When half-Heusler TiRhSb is calculated with r²SCAN, the relative energy of the PbFCl-type structure is 261 meV atom⁻¹.
We ran MS2 on LiPtBi (space group F-43m) (type: PbFCl) and found that its relative energy of the PbFCl-type structure is -31 meV atom⁻¹.